{"formula": "clean W(110)", "case": "(cyclopentadienyl)tris(dimethylamido)hafnium adsorbed on a full inhibitor layer of benzaldehyde (bound by benzaldehyde → C7H5O* + ½ H2; 2.0 per nm²), 1.48 nm² periodic slab, gas held at 10 Pa", "xc": "transition-state theory on optB88-vdW//r2SCAN+rVV10", "remark": "not checked against measurements; with estimated vibrations", "base-10 logarithm of the equilibrium fractional coverage of the intact adsorbate at 250 °C, without reactions": -6.3}